Q: What does r2SCAN+rVV10 give for tetrakis(dimethylamido)zirconium adsorbed on a full inhibitor layer of aniline (bound by aniline → C6H6N* + ½ H2; 2.0 per nm²) on bare tungsten(110) (1.48 nm² supercell) (remark: its electronic state is in doubt)?
A: The shortest distance from the molecule's H to the surface's W is 2.41 Å, the height of the precursor's Zr above the undisturbed layer's top heavy atom is 3.3 Å and the net Bader charge of the adsorbed molecule is -0.02 e.